Computed values

With RPBE//rev-vdW-DF2, we obtain for the reaction Mo(CH2CHCH2)Cp(CO)2* → Mo(CH2CHCH2)Cp(CO)* + CO* on Mo(321) precovered with 10.8 H per nm² (simulation cell of 1.67 nm² in the surface plane) (remark: the saddle has no imaginary mode on a rigid slab; the top lies below the separated reactants or products) an ETS − E(gas-phase reactant) of 0.71 eV and a transition-state energy relative to that on the clean surface, both referenced to the gas phase of 2.69 eV.

With PBE0-D3(BJ)//ωB97X-D3(BJ), we obtain for the reactant complex of the gas-phase abstraction RuH2(PF3)4 + NH2 → RuH(PF3)4 + NH3 (doublet) (remark: not checked against measurements) a ΔH(298 K) relative to separated reactants of -10.4 kJ/mol.

With r²SCAN+rVV10, we obtain for the etch reaction 1/2 Cu2O(s) + HCl(g) + 2 NH3(g) → CuCl(NH3)2(g) + 0.5 H2O(g) of Cu2O (bulk) [Pn-3m] an overall energy of reaction per atom etched of -0.42 eV.

With r²SCAN, we obtain for lithium interstitial at the B-core 30-degree Shockley partial in boron arsenide [F-43m] (Burgers vector 1/6⟨112⟩, line along ⟨110⟩, glide plane (111), core structure: glide set, with its core atoms paired along the line, one defect per 13.5 Å of line) a shortest bond length of Li at the dislocation core in the +1 charge state of 2.44 angstrom, a Löwdin Q(Li), core site, charge state +1 of 0.78 e, a distance of the lowest-energy site from the dislocation core centre, charge state +1 of 0.6 angstrom and an excess Voronoi volume, in the undecorated dislocation core, of the lowest-energy site for defect charge +1 of 1.8 %.

With RPBE//rev-vdW-DF2, we obtain for the reaction Sc(Me-amd)Cp2* → Sc(Me-amd)(Cp)* + (Cp)* on Al/Sc-terminated Al3Sc(111) precovered with 15.3 Al per nm² (2.03 nm² cell, Me-amd: N,N'-dimethylacetamidinate) (remark: the surface itself rearranges; the layer rearranges into a higher form than its reference, and a lower one may exist; the path may rise further; only an estimate, as no saddle converged; the reactant is unbound in this method, so this means little) a transition-state energy relative to the adsorbed reactant of 1.50 eV.

Calculations on a nearest-neighbor Ga_Al–Ge_Al pair in aluminum nitride (charge 0, spin 1/2, about Cs symmetry, nucleus: Al with 4 N at 1.89 to 1.91 Å, 2.93 Å from the atom with the most spin, mean of 2 alike) with DD-PBE0 on HSE06 geometries (remark: this charge is never the stable one; the isotropic part lacks core polarization) yield a ²⁷Al isotropic hyperfine coupling constant of -10.2 MHz and a b(²⁷Al) = (A∥ − A_iso)/2 of 1.65 MHz.

Calculations on the first-order saddle point on the gas-phase protolysis pathway from MoO2(OH)Cl + H2O to MoO2(OH)2 + HCl (reaction path with 2S+1 = 1) with ωB97X-D3(BJ) yield a modulus of the imaginary frequency ω‡ of 726 cm⁻¹ and a sum of Hirshfeld charges on the atoms of the first reactant of -0.05 e.

With harmonic transition-state theory on rev-vdW-DF2, we obtain for dissociation of adsorbed SiH2Cl2 into SiH2Cl* and Cl* on Si-terminated Mo3Si(110) bearing 3.0 CO per nm² (simulation cell of 1.35 nm² in the surface plane) (remark: this method missed its lab check on clean surfaces' barriers) a log10 of the reverse reaction rate per site in s⁻¹ at unit coverages and 300 °C of 9.3 and a log10(sr) at 300 °C, with sr the reactive sticking coefficient without blocking by the layer of 0.0.

With HSE06 (partly with r²SCAN force constants) + T-matrix and Boltzmann transport, we obtain for an As_i center in gallium nitride (BTE-RTA, T = 300 K, q = +3, n_def = 1e20 cm⁻³, carrier-phonon scattering not included) (remark: the same calculation in r2SCAN missed its lab check on dopants that give free carriers; the defect's scattering is probably a little low) a frequency below which phonons contribute 50% of κL of 1.5 THz and a phonon mean free path Λ corresponding to a normalized cumulative thermal conductivity of 50% of 1400 nm.

Calculations on the removal of one surface atom as NF3(g) on F-covered HfN(100) at a coverage of 7.4 F atoms/nm², starting from the clean surface (lateral cell area of 0.81 nm²) with r²SCAN+rVV10 (remark: not checked against measurements; an upper bound; r2SCAN+rVV10's magnetism here may be an artefact) yield a removal energy at the easiest site found, with any ligands taken from the surface of 17.72 eV.

Calculations on a cadmium telluride(100) slab [F-43m] (slab thickness 19.7 Å, surface cell 1×1, ions relaxed, plane spacing d = 1.64 Å at the cut, as-cut terminations Te and Cd, Te side, Cd atom at depth 1.59 Å (outermost atom at 0)) with r²SCAN (remark: the clean faces are a reconstruction, which may need heat to form; may depend on the slab's thickness) yield an outward relaxation relative to the bulk-terminated position of 0.07 angstrom, an in-plane shift Δr∥ from the bulk lattice site of 0.00 angstrom, a q_Bader of 0.57 e, a nearest Cd–Te separation of 2.813 angstrom and an on-site magnetic moment m of 0.01 Bohr magnetons.

Calculations on acetylacetone (enol) adsorbed on Ge(110), with one H on each top Ge atom (coverage 0.74 per nm², intact) with r²SCAN+rVV10 (remark: not checked against measurements) yield an E_ads (negative for stable adsorption) of -0.41 eV.

With r²SCAN on HSE06 geometries, we obtain for a nearest-neighbor Si_Hf–W_Hf pair in ordered Hf0.5Zr0.5O2 [Pc] (polar orthorhombic phase, Hf and Zr in alternate (001) planes, charge +1, spin 1/2, about C1 symmetry, nucleus: Si with 4 O at 1.64 to 1.69 Å, part of the defect, 4.15 Å from the atom with the most spin) a spin-up minus spin-down electron count in the atom's Voronoi cell of 0.000 electrons.

Calculations on a Se_Si center in silicon (defect conc. 1E20/cm³, charge 0) with HSE06 (partly with r²SCAN force constants) + T-matrix and Boltzmann transport (remark: the same calculation in r2SCAN missed its lab check; rough, as its electronic state depends on the k-points; the force constants are rough) yield a relative decrease in lattice thermal conductivity κL at 300 K of 60 % and a defect contribution to the thermal resistivity at 300 K of 8.6 m K/kW.

With rev-vdW-DF2, we obtain for Ir(acac) adsorbed on Ir(100) (acac: acetylacetonate) an adsorbate net charge from Bader charge analysis of -0.43 e, a ΔWF on adsorption, 1.19 nm² per adsorbate of -0.70 eV and a wavenumber of the stiffest harmonic adsorbate mode of 3053 cm⁻¹.

With transition-state theory with Eckart tunneling on ωB97M-V//ωB97X-D3(BJ), we obtain for the gas-phase reaction MoCl5 + SiH3OH → Mo(OSiH3)Cl4 + HCl (second reactant: a molecular model of a lone silanol, in its smallest model; surface modeled: silica) (remark: not checked against measurements) a common logarithm of the high-pressure limiting rate coefficient in cm³ molecule⁻¹ s⁻¹ at 100 °C of -16.4, a common logarithm of the high-pressure limiting rate coefficient in cm³ molecule⁻¹ s⁻¹ at 200 °C of -16.1, a common logarithm of the high-pressure limiting rate coefficient in cm³ molecule⁻¹ s⁻¹ at 300 °C of -15.9 and a common logarithm of the high-pressure limiting rate coefficient in cm³ molecule⁻¹ s⁻¹ at 400 °C of -15.7.